Simulation summary

Within rev-vdW-DF2 on r2SCAN+rVV10 geometries, one HF molecule on free-standing monolayer h-BN with a triangular 16-atom hole (ten B and six N) whose 12 rim atoms are replaced by O (the relaxed defect's faces differ, one named the top side) (remark: r2SCAN+rVV10 missed its lab check on the few such cases measured; partly strain, at r2SCAN+rVV10's lattice constant) is found to have a translocation barrier from the upper-side physisorption well of 0.109 eV.